B3LYP-D4/C-PCM with 12 explicit outer waters gives aqueous-phase [Ti(C4H6NO4)(OH)3(H2O)] (octahedral, singlet, ligand bound by 1 amine N and 1 carboxyl O, protonated at carboxyl O; ligand, in any protonation state: L-aspartate) an average Ti–O(carboxyl) bond length of 2.053 angstrom, a mean Ti–N_amine distance of 2.242 angstrom, a d_avg(Ti–OH) of 1.844 angstrom, an average Ti–OH₂ bond length of 2.290 angstrom, a number of hydrogen bonds donated to outer-sphere water molecules of 5 and a number of hydrogen bonds accepted from outer-sphere water molecules of 7. B3LYP-D4/C-PCM with 12 explicit outer waters predicts that [TiO(C2H3O2)(H2O)4]⁺(aq) (pentagonal bipyramidal, singlet, ligand bound by 2 carboxyl O; ligand, in any protonation state: acetate) has an average Ti–O(carboxyl) bond length of 2.160 angstrom, a Ti–oxo bond length (avg.) of 1.672 angstrom, an average Ti–OH₂ bond length of 2.157 angstrom, a number of hydrogen bonds donated to outer-sphere water molecules of 8 and a number of hydrogen bonds accepted from outer-sphere water molecules of 4.